First-principles data

Formula	System	Theory	Remark	Binding energy (positive if bound) relative to 2 separate atoms of interstitial F 5.3 Å into the Si (Fermi level at the VBM of Si) [eV]	Binding energy (positive if bound) relative to 2 separate atoms of interstitial F 5.3 Å into the Si (Fermi level at mid-gap of Si) [eV]	Binding energy (positive if bound) relative to 2 separate atoms of interstitial F 5.3 Å into the Si (Fermi level at the CBM of Si) [eV]
regular Si-Si bond decorated with 2 F near the Si(001)/Si$_{4}$O$_{5}$N$_{2}$ interface	in the amorphous Si$_{4}$O$_{5}$N$_{2}$, 0.1 Å away from interface 2	hybrid DFT (HSE06)	one site in one model; a lower state of another sort isn't counted; not checked against measurements	1.59	2.72	3.00